{"compound": "tetragonal CuBe2BS4", "space_group": "No. 82", "method": "HSEsol", "magnetic moment per atom [μB per atom]": 0.00}
{"compound": "trigonal lithium barium iridium fluoride LiBaIrF6", "space_group": "No. 163", "method": "r²SCAN", "magnetic moment per atom [μB per atom]": 0.00}
{"compound": "orthorhombic RbBaTiNbO6", "space_group": "No. 44", "method": "r²SCAN", "magnetic moment per atom [μB per atom]": 0.00}
{"compound": "cubic intermetallic FeCoBe6", "space_group": "No. 225", "method": "r²SCAN", "magnetic moment per atom [μB per atom]": 0.45}
{"compound": "cubic Sc4SbTe3", "space_group": "No. 221", "method": "r²SCAN", "magnetic moment per atom [μB per atom]": 0.00}
{"compound": "RbHgAuSnTe4", "space_group": "C2", "method": "r²SCAN", "magnetic moment per atom [μB per atom]": 0.00}
{"compound": "tetragonal CaSnGe2Se4", "space_group": "No. 115", "method": "r2SCAN+rVV10", "magnetic moment per atom [μB per atom]": 0.00}
{"compound": "NaNdF4", "space_group": "P3", "method": "r²SCAN", "remark": "4f moments left out", "magnetic moment per atom [μB per atom]": 0.00}
{"compound": "cubic BaSnO3", "space_group": "No. 221", "method": "r²SCAN", "magnetic moment per atom [μB per atom]": 0.00}
{"compound": "monoclinic NbTeCl3OF4", "space_group": "No. 8", "method": "r2SCAN+rVV10", "magnetic moment per atom [μB per atom]": 0.00}
{"compound": "rhombohedral lithium scandium sulfide LiSc3S4", "space_group": "No. 166", "method": "r2SCAN+rVV10", "magnetic moment per atom [μB per atom]": 0.00}
{"compound": "triclinic nickel tungsten oxide NiWO4", "space_group": "No. 2", "method": "r2SCAN+U", "magnetic moment per atom [μB per atom]": 0.00}